Simulation summary

crystal; space group; system; method; remark; result
Co₃NiP₄; No. 6; neutral missing nickel atom (v_Ni), calculated in a cell of 32 atoms; DFT (LDA); -; electronic DOS in a window of about ±0.4 eV centered on the Fermi energy 0.526 states/eV per atom
(010)-oriented Sc₂VC₂ surface; No. 15; 9.7 Å slab; MACE-MPA-0 (machine-learned potential); -; surface energy γ 1.74 J/m^2
K₃NaMo₂O₈; No. 164; substitutional nitrogen impurity at the oxygen site (N_O) (3-fold site), 1 out of 24; DFT-r2SCAN; -; "calculated widest gap in the density of states around E_F 2.938 eV; calculated energy separation between the highest filled and lowest empty states 1.078 eV"
Y₆Ga₂Al; No. 189; -; DFT-PBEsol; -; "elastic stiffness c33 74.72 GPa; elastic stiffness c44 36.43 GPa; VRH Poisson's ratio 0.339; longitudinal wave speed c_L in a polycrystal 4.107 km s⁻¹; polycrystalline transverse sound velocity 2.027 km s⁻¹; elastic-constant Debye temperature T_D 229.3 K"
K₂PbSeTe; No. 11; -; PET-OMAD-S (machine-learned potential); -; heat of formation -0.81 eV/atom
Fe₂Ir₄GaAl; No. 123; substitutional silver impurity at the iridium site (Ag_Ir), 1 out of 16; DFT-PBEsol; -; "electronic DOS in a window of about ±0.4 eV centered on the Fermi energy 0.750 states/eV per atom; spin polarisation near the Fermi level -62.27 %; total magnetization of the cell 32.55 μB; maximum site-projected spin moment 3.124 μB"
(112̄0)-oriented BaLaAl₂Ge₂ surface; No. 164; 8.6 Å slab; r²SCAN+SOC; doubtful: it includes the strain energy of another functional's geometry; surface energy γ 0.87 J/m^2
Ru3ZnSi2; P4/mmm; (110) surface, 8.2 Å film; DFT-r2SCAN; -; surface energy γ 2.04 J/m^2
(001)-oriented Sc₂GaSn₃ surface; No. 141; 15.1 Å slab; DFT-PBEsol; -; surface energy γ 1.00 J/m^2
(110)-oriented Mg₂Si₃O₈ surface; No. 12; 9.4 Å slab; DFT-HSE06; -; surface energy γ 1.29 J/m^2
(010)-oriented CoCu₂Al surface; No. 12; 6.7 Å slab; DFT-PBEsol; -; "electronic DOS in a window of about ±0.2 eV centered on the Fermi energy 0.766 states/eV per atom; spin polarisation near the Fermi level -30.14 %; maximum site-projected spin moment 1.350 μB"
In₂NP; No. 25; neutral interstitial indium (Inᵢ), 24-atom cell, chemical potentials of the pure elements; DFT-HSE06; doubtful: it includes the strain energy of another functional's geometry; energy of formation 3.69 eV
Bi₂Sb₂STe₅; No. 8; -; HSE06+D3(BJ); -; "calculated widest gap in the density of states around E_F 0.710 eV; calculated energy separation between the highest filled and lowest empty states 0.710 eV"
Mg₅VO₆; No. 12; -; DFT-r2SCAN; -; calculated energy gap 1.84 eV
BaIrGa₆; No. 123; substitutional potassium impurity at the barium site (K_Ba), 1 out of 4; DFT-r2SCAN; -; electronic DOS in a window of about ±0.4 eV centered on the Fermi energy 0.375 states/eV per atom
Mo₂S₃Te; -; 2D sheet; DFT-HSE06; -; "calculated widest gap in the density of states around E_F 1.878 eV; calculated energy separation between the highest filled and lowest empty states 1.878 eV"
(010)-oriented MgCu₂O₃ surface; No. 59; 9.3 Å slab; LDA+U; -; electronic DOS in a window of about ±0.2 eV centered on the Fermi energy 0.556 states/eV per atom
BSeS; No. 2; substitutional arsenic impurity at the selenium site (As_Se), 1 out of 12; r²SCAN+D3(BJ)-ATM; -; "total magnetization of the cell 1 μB; maximum site-projected spin moment 0.207 μB"
In3Sn; Pm-3m; (111) surface, 13.6 Å film; DFT-r2SCAN; -; work function Φ 3.98 eV
CdSiSb₂; -; slab cut parallel to the (110) plane, ~9 Å thick, indexed on the ordered crystal's axes, outermost Sb replaced by As; DFT-HSE06; -; IP 5.20 eV
Ge₇Si₅; No. 6; neutral antisite germanium on the silicon sublattice (Ge_Si) (site 1 of 5), calculated in a cell of 24 atoms; DFT-HSE06; -; "calculated widest gap in the density of states around E_F 1.075 eV; calculated energy separation between the highest filled and lowest empty states 1.075 eV"
BaMnCO₃F₂; No. 176; -; BLYP; -; "calculated widest gap in the density of states around E_F 2.185 eV; calculated energy separation between the highest filled and lowest empty states 2.185 eV"
Ga2Al3O8; C2/m; (100) surface, 9.0 Å film; HISS; -; electronic DOS in a window of about ±0.2 eV centered on the Fermi energy 0.410 states/eV per atom
BaPdNiO₄; No. 74; -; PBEsol+DMFT; -; "largest screened d-shell local moment in the paramagnetic phase 1.870 μB; largest instantaneous d-electron local moment 1.911 μB"
(010)-oriented Ba₂N₂At surface; No. 15; 4.4 Å slab; rev-vdW-DF2; doubtful; electronic DOS in a window of about ±0.2 eV centered on the Fermi energy 0.466 states/eV per atom
Zn₆S₂Te₃Se; No. 1; -; Stillinger-Weber (force field); -; compression modulus 86 GPa
FePt₂Ga; No. 139; neutral antisite gallium on the platinum sublattice (Ga_Pt), 32-atom cell, chemical potentials of the pure elements; r²SCAN-L; doubtful: it includes the strain energy of another functional's geometry; energy of formation 1.11 eV
Zr4Pd2BiSb5; I-42m; -; DFT-r2SCAN; -; electronic DOS in a window of about ±0.4 eV centered on the Fermi energy 0.505 states/eV per atom
Mg15Sc; P-6m2; neutral Mg vacancy (site 5 of 5), 48-atom cell; SCAN+rVV10; -; electronic DOS in a window of about ±0.4 eV centered on the Fermi energy 0.472 states/eV per atom
Sc2HfIn3; P4/mmm; (110) surface, 8.9 Å film; DFT-PBEsol; -; work function Φ 3.81 eV
W₅Mo₇; No. 12; substitutional manganese impurity at the tungsten site (Mn_W) (next to 6 Mo and 2 W), 1 out of 15; DFT-PBEsol; doubtful; total magnetization of the cell 2.012 μB
MgY₃Cu₈; No. 8; substitutional palladium impurity at the copper site (Pd_Cu) (site 3 of 4), 1 out of 24; r²SCAN+SOC; -; electronic DOS in a window of about ±0.4 eV centered on the Fermi energy 0.556 states/eV per atom